Hf$_{0.5}$Zr$_{0.5}$O$_{2}$:Ge (Pca2₁, Ge on 6.25% of cation sites), 0% biaxially strained (001) film, disorder represented by a single Hf$_{15}$Zr$_{15}$Ge$_{2}$O$_{64}$ SQS, concerted polarization flip via Pbcm as the oxygens pass between cations from one side of their plane to the other
functional: DFT (LDA)
remark: not checked against measurements
polarization reversal barrier: 152.6 meV per formula unit
energy of the switched state relative to the initial state, with the dopant sites unchanged: 1.2 meV per formula unit
spontaneous polarization P$_{s}$ (half the switched charge along c): 75.1 μC/cm2

wurtzite AlN with Sc on 16.7% of the cation sites, (0001) film at +2% biaxial strain, one quasi-random Al40Sc8N48 cell, lowest unconstrained path found for polarization reversal in 48 formula units
functional: DFT (LDA)
remark: not checked against measurements
polarization reversal barrier: 65.7 meV per formula unit

Hf$_{0.5}$Zr$_{0.5}$O$_{2}$:Ti (Pca2₁, Ti on 6.25% of cation sites), 0% biaxially strained (111) film, disorder represented by a single Hf$_{15}$Zr$_{15}$Ti$_{2}$O$_{64}$ SQS, concerted polarization flip, polar and spacer layers exchanging roles
functional: DFT (PBEsol)
remark: not checked against measurements; another path to the same state is lower
polarization reversal barrier: 69.1 meV per formula unit

wurtzite GaN with Zn on 16.7% of the cation sites and Ti on 16.7% of the cation sites, stress-free, one quasi-random Ga32Zn8Ti8N48 cell, lowest unconstrained path found for polarization reversal in 48 formula units
functional: HSE06 on r2SCAN+rVV10 geometries
remark: not checked against measurements
polarization reversal barrier: 96.2 meV per formula unit

wurtzite GaN with Gd on 16.7% of the cation sites, (0001) film at -1% biaxial strain, one quasi-random Ga40Gd8N48 cell, uniform polarization reversal through the layered hexagonal structure
functional: DFT (LDA)
remark: not checked against measurements
polarization reversal barrier: 499.6 meV per formula unit
energy of the switched state relative to the initial state, with the dopant sites unchanged: 5.1 meV per formula unit

Y-doped polar orthorhombic ZrO$_{2}$ (Pca2₁) with Y on 6.25% of cation sites and charge-compensating vacancies on 1.56% of O sites, 0% biaxially strained (111) film, disorder represented by a single Zr$_{30}$Y$_{2}$O$_{63}$ SQS, concerted polarization flip via Pbcm as the oxygens pass between cations from one side of their plane to the other
functional: DFT (LDA)
remark: not checked against measurements
polarization reversal barrier: 137.3 meV per formula unit
energy of the switched state relative to the initial state, with the dopant sites unchanged: 2.2 meV per formula unit
spontaneous polarization P$_{s}$ (half the switched charge along c): 66.8 μC/cm2

La-doped polar orthorhombic Hf$_{0.5}$Zr$_{0.5}$O$_{2}$ (Pca2₁) with La on 6.25% of cation sites and charge-compensating vacancies on 1.56% of O sites, film orientation (111), biaxial strain +1%, one Hf$_{15}$Zr$_{15}$La$_{2}$O$_{63}$ SQS, switching path: uniform, via tetragonal
functional: DFT (PBEsol)
remark: not checked against measurements; the tetragonal structure is no minimum here, so the path may pass by others
polarization reversal barrier: 53.6 meV per formula unit
energy of the switched state relative to the initial state, with the dopant sites unchanged: 34.6 meV per formula unit
spontaneous polarization P$_{s}$ (half the switched charge along c): 45.6 μC/cm2

Sr-doped polar orthorhombic ZrO$_{2}$ (Pca2₁) with Sr on 3.12% of cation sites and charge-compensating vacancies on 1.56% of O sites, -2% biaxially strained (001) film, disorder represented by a single Zr$_{31}$SrO$_{63}$ SQS, concerted polarization flip, polar and spacer layers exchanging roles
functional: DFT (PBEsol)
remark: not checked against measurements
polarization reversal barrier: 48.4 meV per formula unit
energy of the switched state relative to the initial state, with the dopant sites unchanged: 26.4 meV per formula unit
spontaneous polarization P$_{s}$ (half the switched charge along c): 55.4 μC/cm2

orthorhombic Pca2_1 HfO$_{2}$ with Y and Sc on 3.12% and 3.12% of the cation sites and compensating V_O on 1.56% of the O sites, zero stress, single Hf$_{30}$YScO$_{63}$ SQS cell, homogeneous polarization switching with polar and spacer layers interchanged
functional: HSE06 on r2SCAN+rVV10 geometries
remark: not checked against measurements; may be too low, as this method's own top may lie elsewhere; another path to the same state is lower
polarization reversal barrier: 56.5 meV per formula unit

polar orthorhombic (Pca21) HfO2 with La on 12.5% of the cation sites and Mo on 6.25% of the cation sites, stress-free, one quasi-random Hf26La4Mo2O64 cell, uniform polarization reversal with oxygen crossing the cation planes, through Pbcm
functional: DFT (r2SCAN)
remark: not checked against measurements
polarization reversal barrier: 175.8 meV per formula unit
energy of the switched state relative to the initial state, with the dopant sites unchanged: 0.5 meV per formula unit
spontaneous polarization P$_{s}$ (half the switched charge along c): 76.6 μC/cm2

polar orthorhombic ZrO$_{2}$ (S.G. 29, Pca21), 4.69% O site vacancies, uncompensated, stress: 0, cell: Zr$_{32}$O$_{61}$, polarization reversal path: lowest found without constraints, formula units switched: 32
functional: r2SCAN+rVV10
remark: not checked against measurements; the saddle is unconfirmed; a path that begins at a vacancy wasn't tried
polarization reversal barrier: 38.5 meV per formula unit

polar orthorhombic (Pca21) Hf0.5Zr0.5O2 with Gd on 12.5% of the cation sites and Ta on 12.5% of the cation sites, stress-free, one quasi-random Hf12Zr12Gd4Ta4O64 cell, uniform polarization reversal with oxygen crossing the cation planes, through Pbcm
functional: DFT (PBEsol)
remark: not checked against measurements
polarization reversal barrier: 130.1 meV per formula unit
energy of the switched state relative to the initial state, with the dopant sites unchanged: 0.3 meV per formula unit
spontaneous polarization P$_{s}$ (half the switched charge along c): 66.9 μC/cm2

polar orthorhombic Hf$_{0.25}$Zr$_{0.75}$O$_{2}$ (S.G. 29, Pca21), 1.56% O site vacancies, uncompensated, unstressed, one Zr$_{24}$Hf$_{8}$O$_{63}$ SQS, uniform polarization inversion, SA-type oxygen displacement across the cation planes, Pbcm structure on the path
functional: r2SCAN+rVV10
remark: not checked against measurements
polarization reversal barrier: 129.1 meV per formula unit
energy of the switched state relative to the initial state, with the dopant sites unchanged: 0.6 meV per formula unit
spontaneous polarization P$_{s}$ (half the switched charge along c): 65.8 μC/cm2

polar orthorhombic (Pca21) Hf0.5Zr0.5O2 with Sc on 6.25% of the cation sites and compensating vacancies on 1.56% of the O sites, (111) film at +2% biaxial strain, one quasi-random Hf15Zr15Sc2O63 cell, uniform polarization reversal with oxygen crossing the cation planes, through Pbcm
functional: DFT (r2SCAN)
remark: not checked against measurements
polarization reversal barrier: 169.7 meV per formula unit
energy of the switched state relative to the initial state, with the dopant sites unchanged: -3.5 meV per formula unit
spontaneous polarization P$_{s}$ (half the switched charge along c): 71.5 μC/cm2

polar orthorhombic (Pca21) HfO2 with Ga on 12.5% of the cation sites and Ta on 12.5% of the cation sites, stress-free, one quasi-random Hf24Ga4Ta4O64 cell, uniform polarization reversal through the tetragonal structure
functional: DFT (PBEsol)
remark: not checked against measurements; the tetragonal structure is distorted
polarization reversal barrier: 24.6 meV per formula unit
energy of the switched state relative to the initial state, with the dopant sites unchanged: -5.9 meV per formula unit
spontaneous polarization P$_{s}$ (half the switched charge along c): 44.9 μC/cm2

wurtzite-type Al$_{0.67}$Sc$_{0.33}$N with gadolinium substituted on 8.33% of the cation sites, 0 GPa, one Al$_{28}$Sc$_{16}$Gd$_{4}$N$_{48}$ quasirandom supercell, lowest of the unconstrained ferroelectric switching paths found, 48 formula units
functional: HSE06 on r2SCAN+rVV10 geometries
remark: not checked against measurements
polarization reversal barrier: 60.0 meV per formula unit

ZrO$_{2}$:(Ga,F) in the polar Pca2₁ phase, 3.12% cation-site Ga and 1.56% anion-site F, no applied stress, one quasirandom Zr$_{31}$GaO$_{63}$F supercell, single-domain homogeneous reversal by way of the T phase (P4_2/nmc)
functional: DFT (LDA)
remark: not checked against measurements
polarization reversal barrier: 35.2 meV per formula unit
energy of the switched state relative to the initial state, with the dopant sites unchanged: 11.9 meV per formula unit
spontaneous polarization P$_{s}$ (half the switched charge along c): 52.9 μC/cm2

wz-AlN:Zn,Ta with 16.7% Zn and 8.33% Ta as percentages of all cation sites, unstressed, one Al$_{36}$Zn$_{8}$Ta$_{4}$N$_{48}$ SQS, uniform polarity inversion across the flat-layer hexagonal state
functional: DFT (r2SCAN)
remark: not checked against measurements
polarization reversal barrier: 214.4 meV per formula unit
energy of the switched state relative to the initial state, with the dopant sites unchanged: 2.5 meV per formula unit
spontaneous polarization P$_{s}$ (half the switched charge along c): 130.8 μC/cm2

HfO$_{2}$:Ce (Pca2₁, Ce on 6.25% of cation sites), film orientation (111), biaxial strain +3%, one Hf$_{30}$Ce$_{2}$O$_{64}$ SQS, switching path: uniform, via tetragonal
functional: DFT (LDA)
remark: not checked against measurements; the tetragonal structure is distorted
polarization reversal barrier: 33.2 meV per formula unit
energy of the switched state relative to the initial state, with the dopant sites unchanged: -6.3 meV per formula unit
spontaneous polarization P$_{s}$ (half the switched charge along c): 45.6 μC/cm2

wz-AlN:Mg,V with 16.7% Mg and 8.33% V as percentages of all cation sites, 0 GPa, one Al$_{36}$Mg$_{8}$V$_{4}$N$_{48}$ quasirandom supercell, lowest of the unconstrained ferroelectric switching paths found, 48 formula units
functional: HSE06 on r2SCAN+rVV10 geometries
remark: not checked against measurements
polarization reversal barrier: 80.4 meV per formula unit

ZrO$_{2}$:Ge (Pca2₁, Ge on 6.25% of cation sites), -1% biaxially strained (111) film, disorder represented by a single Zr$_{30}$Ge$_{2}$O$_{64}$ SQS, concerted polarization flip via Pbcm as the oxygens pass between cations from one side of their plane to the other
functional: r2SCAN+rVV10
remark: not checked against measurements
polarization reversal barrier: 133.5 meV per formula unit
energy of the switched state relative to the initial state, with the dopant sites unchanged: -5.6 meV per formula unit
spontaneous polarization P$_{s}$ (half the switched charge along c): 76.0 μC/cm2
out-of-plane component of the spontaneous polarization (P$_{s}$): 45.0 μC/cm2

polar orthorhombic (Pca21) Hf0.5Zr0.5O2 with Gd on 6.25% of the cation sites and compensating vacancies on 1.56% of the O sites, (001) film at -3% biaxial strain, one quasi-random Hf15Zr15Gd2O63 cell, uniform polarization reversal with oxygen crossing the cation planes, through Pbcm
functional: r2SCAN+rVV10
remark: not checked against measurements
polarization reversal barrier: 109.7 meV per formula unit
energy of the switched state relative to the initial state, with the dopant sites unchanged: 2.4 meV per formula unit
spontaneous polarization P$_{s}$ (half the switched charge along c): 64.6 μC/cm2

wurtzite-type ZnO with magnesium substituted on 8.33% of the cation sites, 0 GPa, one Zn$_{44}$Mg$_{4}$O$_{48}$ quasirandom supercell, lowest of the unconstrained ferroelectric switching paths found, 48 formula units
functional: DFT (r2SCAN)
remark: not checked against measurements
polarization reversal barrier: 58.3 meV per formula unit

Ni-doped polar orthorhombic HfO$_{2}$ (Pca2₁) with Ni on 6.25% of cation sites and charge-compensating vacancies on 3.12% of O sites, unstressed, one Hf$_{30}$Ni$_{2}$O$_{62}$ SQS, uniform polarization inversion, SA-type oxygen displacement across the cation planes, Pbcm structure on the path
functional: DFT (LDA)
remark: not checked against measurements
polarization reversal barrier: 173.0 meV per formula unit
energy of the switched state relative to the initial state, with the dopant sites unchanged: 26.3 meV per formula unit

Y-doped polar orthorhombic Hf$_{0.5}$Zr$_{0.5}$O$_{2}$ (Pca2₁) with Y on 6.25% of cation sites and charge-compensating vacancies on 1.56% of O sites, -1% biaxially strained (001) film, disorder represented by a single Hf$_{15}$Zr$_{15}$Y$_{2}$O$_{63}$ SQS, concerted polarization flip, polar and spacer layers exchanging roles
functional: HSE06 on r2SCAN+rVV10 geometries
remark: not checked against measurements
polarization reversal barrier: 48.1 meV per formula unit

wurtzite-type AlN with boron substituted on 6.25% of the cation sites, 0 GPa, one Al$_{45}$B$_{3}$N$_{48}$ quasirandom supercell, lowest of the unconstrained ferroelectric switching paths found, 48 formula units
functional: r2SCAN+rVV10
remark: not checked against measurements
polarization reversal barrier: 85.6 meV per formula unit

wurtzite-type ZnO with magnesium substituted on 50% of the cation sites, Zn$_{24}$Mg$_{24}$O$_{48}$ SQS (one configuration), (0001) film strained biaxially by -2%, homogeneous +P to -P or reverse switching through the layered hexagonal structure
functional: r2SCAN+rVV10
remark: not checked against measurements
polarization reversal barrier: 303.1 meV per formula unit
energy of the switched state relative to the initial state, with the dopant sites unchanged: 0.0 meV per formula unit

polar orthorhombic (Pca21) HfO2 with Sr on 3.12% of the cation sites and compensating vacancies on 1.56% of the O sites, (111) film at +3% biaxial strain, one quasi-random Hf31SrO63 cell, lowest unconstrained path found for polarization reversal in 32 formula units
functional: r2SCAN+rVV10
remark: not checked against measurements; the path passes a structure below both polar states
polarization reversal barrier: 20.9 meV per formula unit

Mg-doped polar orthorhombic Hf$_{0.5}$Zr$_{0.5}$O$_{2}$ (Pca2₁) with Mg on 3.12% of cation sites and charge-compensating vacancies on 1.56% of O sites, -1% biaxially strained (111) film, disorder represented by a single Zr$_{16}$Hf$_{15}$MgO$_{63}$ SQS, concerted polarization flip, polar and spacer layers exchanging roles
functional: DFT (PBEsol)
remark: not checked against measurements
polarization reversal barrier: 53.8 meV per formula unit
energy of the switched state relative to the initial state, with the dopant sites unchanged: 22.2 meV per formula unit
spontaneous polarization P$_{s}$ (half the switched charge along c): 52.2 μC/cm2

orthorhombic Pca2_1 Hf$_{0.5}$Zr$_{0.5}$O$_{2}$ with La and Sc on 3.12% and 3.12% of the cation sites and compensating V_O on 1.56% of the O sites, 0 GPa, one Hf$_{15}$Zr$_{15}$LaScO$_{63}$ quasirandom supercell, lowest of the unconstrained ferroelectric switching paths found, 32 formula units
functional: HSE06 on r2SCAN+rVV10 geometries
remark: not checked against measurements
polarization reversal barrier: 33.8 meV per formula unit

Mg-doped polar orthorhombic ZrO$_{2}$ (Pca2₁) with Mg on 3.12% of cation sites and charge-compensating vacancies on 1.56% of O sites, -2% biaxially strained (111) film, disorder represented by a single Zr$_{31}$MgO$_{63}$ SQS, concerted polarization flip via Pbcm as the oxygens pass between cations from one side of their plane to the other
functional: DFT (LDA)
remark: not checked against measurements
polarization reversal barrier: 113.6 meV per formula unit
energy of the switched state relative to the initial state, with the dopant sites unchanged: -0.2 meV per formula unit
spontaneous polarization P$_{s}$ (half the switched charge along c): 64.7 μC/cm2

orthorhombic Pca2_1 Hf$_{0.5}$Zr$_{0.5}$O$_{2}$ with Y and Ga on 3.12% and 3.12% of the cation sites and compensating V_O on 1.56% of the O sites, no applied stress, one quasirandom Hf$_{15}$Zr$_{15}$YGaO$_{63}$ supercell, single-domain homogeneous reversal by way of the T phase (P4_2/nmc)
functional: HSE06 on r2SCAN+rVV10 geometries
remark: not checked against measurements
polarization reversal barrier: 38.6 meV per formula unit